dissociation of adsorbed CH3CH2CH2 into adsorbed CH3CH2CH and H on the Si/Ti-terminated Ti5Si3(0001) surface; r2SCAN+rVV10//rev-vdW-DF2 (remark: not checked against measurements; run without spin, with rev-vdW-DF2's change with spin added; the program warned about an electronic state); reaction energy at infinite separation of the adsorbed species: -0.77 eV
1,3-CHD_ads → cyclo[CH2CHCHCHCHCH]_ads + H_ads on the (111) facet of Pt, chd: 1,3-cyclohexadiene; r2SCAN+rVV10//rev-vdW-DF2 (remark: not checked against measurements); reaction energy at infinite separation of the adsorbed species: -0.49 eV
reaction Ru(C2H5)Cp(CO)2* + H* → RuCp(CO)2* + C2H6* on Ru(10-11); optB88-vdW//rev-vdW-DF2 (remark: this method puts whole depositions too far uphill); reaction energy at infinite separation of the adsorbed species: -0.90 eV
surface step CH3N(CH2)CH2* → CH3NCH2* + CH2* on aluminum/copper-terminated θ-CuAl2(101); r2SCAN+rVV10//rev-vdW-DF2 (remark: not checked against measurements); reaction energy at infinite separation of the adsorbed species: -0.47 eV
α-cristobalite SiO2(101) with 4.9 single silanols per nm², reaction O-H* + Si2Cl6 + NMe3 → O-Si(SiCl3)Cl2* + NMe3·HCl (first ligand exchange; SiCl3 = trichlorosilyl), 1.63 nm² cell; HSE06-D3(BJ)//r2SCAN+rVV10 with a ωB97M-V cluster correction (remark: not checked against measurements; other bonds change too); energy of the separated products relative to the separated reactants: -1.35 eV; reaction energy ΔE_r before product desorption, referenced to the separated reactants: -2.86 eV; ΔE_des (gaseous product): 1.51 eV
*CHC(O)CHC(O)O + *O → *CC(O)CHC(O)O + *OH on Rh(100); rev-vdW-DF2 (remark: not checked against measurements); reaction energy at infinite separation of the adsorbed species: -0.06 eV
Langmuir–Hinshelwood step acac(a) + CH3CH2OH(a) → Hacac(a) + CH3CH2O(a) over Cu(111), Hacac: acetylacetone (enol), acac: acetylacetonate; r2SCAN+rVV10//rev-vdW-DF2 (remark: not checked against measurements); reaction energy at infinite separation of the adsorbed species: -0.07 eV
otherwise H-terminated Ge(001)-(2×1), reaction Ge2H6(g) → GeH3* + GeH3* (dissociative adsorption; GeH3 goes to the B atom and GeH3 to the Ge atom) at the two atoms of one dimer (bare Ge and bare B), 2.56 nm² cell; rev-vdW-DF2//r2SCAN+rVV10 (remark: not checked against measurements; other bonds change too; the product isn't quite the equation's); product energy referenced to the separated reactants: -0.73 eV